Computed values

Crystal  Case  Method  Remark  Smallest bond length d(Al–O) [Å]  Longest Al-O bond distance [Å]  Distance from surface Al to the bonded N atom of the adsorbate [Å]
bare α-Al2O3(0001)  surface Al atom (bonded to 3 O, and to N of the adsorbate; 0.3 Å above the adsorbate-free surface's top heavy atom; one of 2 alike) beside reacted ZrCp(NMe2)3 (split into C6H18N3Zr (on Al and O) and C5H5 (on Al)), coverage 0.73 per nm²  r2SCAN+rVV10  other products may be lower  1.70  1.80  1.91